Computed values

* Ca$_{4}$AsBiO (I4mm), H$_\text{O}$, 1/5 substitution: r2SCAN+D3(BJ) total magnetic moment per cell 1 Bohr magnetons, largest atomic spin magnetic moment 0.090 Bohr magnetons
* AlCa$_{3}$Na$_{3}$P$_{4}$ (P6$_{3}$mc), Sb$_\text{P}$ (4-fold site), 1/16 substitution: GGA-PBEsol computed largest gap near E$_{F}$ 0.946 eV, computed electronic gap between occupied and empty levels 0.946 eV
* InAgAu$_{2}$Sb (P3m1): GGA-PBEsol N(E) within ~0.2 eV of E$_{F}$ 0.364 states/eV per atom, second-order elastic constant C$_{11}$ 100.1 GPa, second-order elastic constant C$_{12}$ 83.28 GPa, second-order elastic constant C$_{13}$ 82.34 GPa, second-order elastic constant C$_{33}$ 91.56 GPa, second-order elastic constant C$_{44}$ 17.48 GPa
* Pb5SSe3Te (Cm): HSE (remark: doubtful: the cells may differ in a second way, such as a distortion that only some of them made, so their differences needn't come from the stated change) computed largest gap near E$_{F}$ 0.978 eV, computed electronic gap between occupied and empty levels 0.978 eV
* TaCrC$_{2}$(110) slab (P4/mmm), 10.8 Å thick layer: HISS computed electronic band gap 0.00 eV
* orthorhombic lanthanum indium oxide, Si$_\text{In}$, 1/8 substitution: r²SCAN lattice parameter a 5.898 Å, b 8.209 Å, unit-cell parameter c 5.716 Å, average bond length at the dopant site (6 nearest neighbors) 1.855 Å, relative variation of the volume per atom -1.710 %
* Sr3In4Al2 (C2/m), (010) surface, 7.3 Å film: HISS N(E) within ~0.2 eV of E$_{F}$ 0.538 states/eV per atom
* Pt$_{2}$CoFe (Cmmm): GGA-PBEsol N(E) within ~0.4 eV of E$_{F}$ 0.950 states/eV per atom, spin polarization near the Fermi level -51.09 %, largest atomic spin magnetic moment 2.998 Bohr magnetons